Simulation summary

r2SCAN-L gives TaNb$_5$Mo$_6$ [Immm, #71] a density of states within about 0.4 eV of the Fermi level of 0.723 states/eV per atom.
r2SCAN predicts that Hf2Ti7C6 [P1] has a density of states within about 0.4 eV of the Fermi level of 0.528 states/eV per atom.